{"compound": "(101) Y₅Os₄Ge₁₀ surface", "space_group": "P4/mbm, tetragonal", "method": "r²SCAN", "work function [eV]": 4.04}
{"compound": "(310) A15 Nb₃Pt surface", "space_group": "Pm-3n, cubic", "method": "r²SCAN", "work function [eV]": 4.05}
{"compound": "(11-20) Hf₃TaWSi₃N surface", "space_group": "P-6c2, hexagonal", "method": "r²SCAN", "work function [eV]": 4.45}
{"compound": "(010) Ba₂Ag₂O₅ surface", "space_group": "Pbam, orthorhombic", "method": "r²SCAN", "work function [eV]": 5.38}
{"compound": "BaPd4AlSi2", "space_group": "P4/mmm", "system": "(001) surface", "method": "r²SCAN", "work function [eV]": 1.46}
{"compound": "(001) Ta₂Se surface", "space_group": "P4/nmm, tetragonal", "method": "r2SCAN+rVV10", "work function [eV]": 3.75}
{"compound": "LaNiGe", "space_group": "P4/nmm", "system": "(001) surface, no spin", "method": "r²SCAN", "work function [eV]": 2.04}
{"compound": "(02-21) Sc₂Fe₃Co surface", "space_group": "R-3m, rhombohedral", "method": "r²SCAN", "work function [eV]": 3.68}
{"compound": "(210) WIr surface", "space_group": "Pnma, orthorhombic", "method": "r²SCAN", "work function [eV]": 4.85}
{"compound": "(301) TaIr₈ surface", "space_group": "I4/mmm, tetragonal", "method": "r²SCAN", "work function [eV]": 5.32}
{"compound": "(112) WGa₃ surface", "space_group": "Immm, orthorhombic", "method": "r²SCAN", "work function [eV]": 4.60}
{"compound": "(11-20) Ta₄PtZn₂ surface", "space_group": "P6₂22, hexagonal", "method": "r²SCAN", "work function [eV]": 4.72}
{"compound": "(131) Ca₅YGe₃ surface", "space_group": "Cccm, orthorhombic", "method": "r²SCAN", "work function [eV]": 1.97}
{"compound": "(112) Ti₂Os₄SnSi surface", "space_group": "P4/mmm, tetragonal", "method": "r²SCAN", "work function [eV]": 4.55}
{"compound": "(001) BaIrSb₂ surface", "space_group": "Cmcm, orthorhombic", "method": "r2SCAN+rVV10", "work function [eV]": 3.68}
{"compound": "(0001) Cu₃Sc₄O₈ surface", "space_group": "R-3m, rhombohedral", "method": "r²SCAN", "work function [eV]": 6.15}